HfMo2 on top of GaSb(100) by r2SCAN with HSE06 band edges (remark: this method failed its lab check) => n-type Schottky barrier 0.35 eV, p-type Schottky barrier 0.19 eV
cubic HoHg(111) on top of cubic Co(111) by r2SCAN+rVV10 => work of separation 3.04 J/m^2, smallest cross-interface atomic separation 2.65 Å, contact potential difference -0.95 eV
Al0.75Ga0.25Sb/AlAs0.125Sb0.875 on GaSb(001) by HSE06 + spin-orbit coupling => conduction-band offset (AlAs0.125Sb0.875 minus Al0.75Ga0.25Sb) -0.027 eV, valence-band offset (Al0.75Ga0.25Sb minus AlAs0.125Sb0.875) 0.185 eV, calculated band gap E_g of Al0.75Ga0.25Sb 1.350 eV, calculated band gap E_g of AlAs0.125Sb0.875 1.508 eV
orthorhombic SrGd2O4(001)/rhombohedral InSe(0001) heterointerface by r2SCAN+rVV10 with HSE06 band edges (remark: 4f levels left out) => valence-band offset (SrGd2O4 minus InSe) -0.70 eV, conduction-band offset (SrGd2O4 minus InSe) 3.27 eV
tetragonal LaCuOSe(100) on top of tetragonal BaHCl(101) by r2SCAN+rVV10 => work of separation 0.60 J/m^2, smallest cross-interface atomic separation 2.53 Å, interfacial dipole energy -0.11 eV
Mo2N on top of SiGe(100) by r2SCAN with HSE06 band edges (remark: this method failed its lab check) => n-type Schottky barrier 0.71 eV, p-type Schottky barrier 0.32 eV
TaGe2 on ZnS(110) by r2SCAN => interfacial energy γ 1.09 J/m^2
YGe on top of AlGaSb2(110) by r2SCAN => interfacial energy γ 0.35 J/m^2
tetragonal ZnSnSb2(110)/tetragonal AgGaTe2(110) heterointerface by r2SCAN+rVV10 (remark: not checked against measurements) => valence-band offset (ZnSnSb2 minus AgGaTe2) 0.47 eV, conduction-band offset (ZnSnSb2 minus AgGaTe2) -0.09 eV
F interstitial at the NiSi/Si interface with NiSi(212) ∥ Si(001), 1.69×10¹⁴ cm⁻² by HSE06 (remark: another sort of site lies lower; the contact is strongly strained; a lone dopant may differ; an idealized interface; the same calculation in r2SCAN failed its lab check) => segregation energy from bulk Si -1.62 eV, energy of segregation to the interface from within NiSi -3.29 eV, partitioning energy (bulk NiSi minus bulk Si) 1.67 eV
ScIr2 on top of β-Ga2O3(-201) by r2SCAN => interfacial energy γ -0.45 J/m^2
amorphous HfSiO4/NiRe interface by r2SCAN with HSE06 band edges (remark: a learned potential made the glass; doubtful) => p-type Schottky barrier 4.302 eV
cubic ErNiSb(110) on top of cubic SrTiO3(110) by r2SCAN+rVV10 => work of separation 1.74 J/m^2, smallest cross-interface atomic separation 1.99 Å, interfacial dipole energy -0.05 eV
MoSTe/GaS heterobilayer by HSE06 with r2SCAN's spin-orbit shift => calculated band gap E_g of GaS 3.297 eV, calculated band gap E_g of MoSTe 1.490 eV
amorphous SiO2/largely crystalline HfO2 with an oxide layer of 75% Ta and 25% Cs by r2SCAN (remark: a learned potential made the glass) => change in threshold voltage -0.837 V, change in thickness on adding the layer 3.446 Å, excess energy per cation over the crystalline oxide -0.528 eV
GaN/amorphous SnO2 interface by r2SCAN (remark: a learned potential made the glass) => insulator density 6.070 g/cm^3, electronic dielectric constant of the gate insulator 4.115
hexagonal NbN(10-10) on top of tetragonal Y2Ge2O7(100) by r2SCAN+rVV10 (remark: this method failed a lab check: work of separation) => work of separation 1.12 J/m^2
hexagonal ThIr5(10-10) on orthorhombic BaI2(001) by r2SCAN+rVV10 with HSE06 band edges (remark: this method failed a lab check: a barrier's change between two metals on one substrate) => n-type Schottky barrier 0.92 eV, p-type Schottky barrier 2.98 eV
Pca21 ZrO2(100) on P21 HfZrO4(001) [ferroelectric hafnia (100)] by r2SCAN+rVV10 => work of separation 3.73 J/m^2, smallest cross-interface atomic separation 2.13 Å, interfacial dipole energy -0.14 eV
rhombohedral Ga2O3(0001)/hexagonal CdS(0001)A heterointerface by r2SCAN+rVV10 with HSE06 band edges => valence-band offset (Ga2O3 minus CdS) -1.08 eV, conduction-band offset (Ga2O3 minus CdS) 1.37 eV
monoclinic Li3TaO4(001)/cubic SrF2(110) heterointerface by r2SCAN+rVV10 with HSE06 band edges => valence-band offset (Li3TaO4 minus SrF2) 2.50 eV, conduction-band offset (Li3TaO4 minus SrF2) -0.41 eV
PdIn on top of InAlP2(110) by r2SCAN => interfacial energy γ 0.76 J/m^2
InGaSb2/amorphous Hf0.8Sc0.2O1.9 interface by r2SCAN (remark: a learned potential made the glass; this method failed its lab check) => insulator density 7.743 g/cm^3, electronic dielectric constant of the gate insulator 3.948
Zr5Si3 on top of Si(110), with Mg segregated at the interface by r2SCAN with HSE06 band edges (remark: this method failed its lab check) => n-type Schottky barrier 0.52 eV, p-type Schottky barrier 0.60 eV